formula & symmetry & functional & shear modulus G [GPa] & Young's modulus [GPa] & Poisson ratio & ρ [g/cm3] & B [GPa] & universal anisotropic index \\
\hline
orthorhombic Ba$_3$AlF$_9$ & Pnma, no. 62 & DFT (r2SCAN) & 21.2 & 56.4 & 0.33 & 4.89 & 54.7 & 0.65 \\
monoclinic CH$_4$N$_5$Cl & Cc, no. 9 & r2SCAN+rVV10 & 6.0 & 16.0 & 0.33 & 1.61 & 13.3 & 2.1 \\